DFT results

Q: What does DFT (LDA) give for face-centered cubic Pd (-2% biaxial strain in the (001) plane)?
A: The electronic density of states near the Fermi level (within about 0.2 eV) is 2.006 states/eV per atom, the ⟨vF⟩ is 3.144 10⁵ m/s, the strain energy is 6.196 meV atom⁻¹ and the mean in-plane stress (negative in compression) is -3.950 GPa.

Task: estimate the DFT-PBEsol result for GaAlCO in P3m1 (+3.6% uniaxial strain along [0001]).
Answer: electronic density of states near the Fermi level (within about 0.2 eV) 0.092 states/eV per atom, strain energy 3.244 meV atom⁻¹ and σ (uniaxial, tension positive) 2.542 GPa

Q: What does DFT-PBE give for CrN2W in P-6m2 (remark: not the ground state)?
A: The electronic density of states near the Fermi level (within about 0.2 eV) is 0.756 states/eV per atom, the ⟨vF⟩ is 2.403 10⁵ m/s, the spin polarisation in the vicinity of the Fermi level is 56.73 % and the largest single-site spin moment (m_max) is 1.226 Bohr magnetons.

Q: What does DFT-PBEsol give for MoNTa in P4/nmm?
A: The electronic density of states near the Fermi level (within about 0.2 eV) is 0.251 states/eV per atom.

Q: What does DFT-PBE give for TaVN2 in P3m1 (-3% biaxial strain in the (0001) plane)?
A: The electronic density of states near the Fermi level (within about 0.2 eV) is 0.324 states/eV per atom, the ⟨vF⟩ is 2.366 10⁵ m/s, the strain energy is 23.08 meV atom⁻¹ and the mean in-plane stress (negative in compression) is -10.96 GPa.

Task: estimate the rev-vdW-DF2 result for GaGe2SbTe5 in P3m1 (+2% biaxial strain in the (0001) plane) (remark: doubtful).
Answer: electronic density of states near the Fermi level (within about 0.2 eV) 0.252 states/eV per atom

Q: What does PBEsol+SOC give for MoNbPt2 in Pmm2?
A: The electronic density of states near the Fermi level (within about 0.2 eV) is 0.542 states/eV per atom and the ⟨vF⟩ is 4.726 10⁵ m/s.

Task: estimate the DFT-PBEsol result for ordered Cu2Sb0.5As0.5 in P4mm.
Answer: electronic density of states near the Fermi level (within about 0.2 eV) 0.316 states/eV per atom

Q: What does DFT (LDA) give for AlFeLa2O6 in P4/mmm?
A: The electronic density of states near the Fermi level (within about 0.2 eV) is 0.315 states/eV per atom and the largest single-site spin moment (m_max) is 1.029 Bohr magnetons.

Q: What does DFT-PBEsol give for C4Nb3Ti3 in P-3m1 (at 10 GPa)?
A: The electronic density of states near the Fermi level (within about 0.2 eV) is 0.399 states/eV per atom.

Task: estimate the DFT (r2SCAN) result for dhcp Al (+0.75% shear strain between [1-100] and [11-20]).
Answer: electronic density of states near the Fermi level (within about 0.2 eV) 0.363 states/eV per atom, ⟨vF⟩ 13.55 10⁵ m/s, strain energy 0.193 meV atom⁻¹ and shear component of the stress tensor 0.426 GPa

Task: estimate the WC result for Heusler Cu2InLa (-4.5% uniaxial strain along [111], other dimensions held).
Answer: electronic density of states near the Fermi level (within about 0.2 eV) 0.355 states/eV per atom, ⟨vF⟩ 5.218 10⁵ m/s, strain energy 21.07 meV atom⁻¹ and σ (uniaxial, tension positive) -8.360 GPa